Calculated properties

GGA-PBEsol predicts that the point defect Va_Ir in IrAl [Pm-3m] (remark: the same calculation in r2SCAN missed its lab check on diffusion in compounds; pairs of vacancies form at almost no cost in this crystal) has a diffusion activation energy Q, E_f + Em, stoichiometric composition at 300 °C of 4.66 eV. GGA-PBEsol gives the calcium vacancy on the Ca/Si-terminated (001) face of CaSi in the CrB structure (unreconstructed surface) (remark: the same calculation in r2SCAN missed its lab check on pure metals' adatoms; its lowest form is Si vacancy plus Si on Ca's site; a lower path may exist; may not be converged with the cell's size; this ideal face wouldn't be stable in equilibrium) a ΔEf + ΔEm for diffusive transport perpendicular to [100], stoichiometric crystal at 300 °C of 3.36 eV. r²SCAN gives the Si vacancy on Ir/Si-terminated MnP-type IrSi(010) (ideal cut) (remark: this method missed its lab check on pure metals' adatoms; the perfect crystal would probably distort at 0 K; a lower path may exist; this ideal face wouldn't be stable in equilibrium; the crystal distorts easily, so it may depend on the cell; may not be converged with the cell's size) a Q∥ (E_f + Em) for diffusion parallel to [100], stoichiometric crystal at 300 °C of 1.83 eV and a ΔEf + ΔEm for diffusive transport perpendicular to [100], stoichiometric crystal at 300 °C of 1.96 eV. r²SCAN gives the point defect Va_Si in NiSi2 [Fm-3m] (remark: this method missed its lab check on diffusion in compounds; which defect holds an off-stoichiometry is unsure) a diffusion activation energy Q, E_f + Em, stoichiometric composition at 300 °C of 2.00 eV.